Simulation summary

crystal  space group  theory  result
NaInCr4S8  F-43m, cubic  r2SCAN  band centre from the valence band top (filled shells, S 3p) -2.60 eV
MgIn2Te4  P-42m, tetragonal  r2SCAN+rVV10  band centre from the valence band top (filled shells, Te 5p) -1.83 eV
Ca2PbCdCl8  P2/m  r2SCAN+rVV10  band centre from the valence band top (filled shells, Cl 3p) -1.85 eV
ThTeS  Pnma  r2SCAN+rVV10  band centre from the valence band top (filled shells, Te 5p) -2.60 eV; electrons per atom (filled shells, S 3p) 4.5; band centre from the valence band top (filled shells, S 3p) -3.51 eV